DFT results

Calculations on Si3 Sn1 (space group Cm, No. 8) with GFN1-xTB (tight binding) yield a V/N of 24.1 Å3/atom.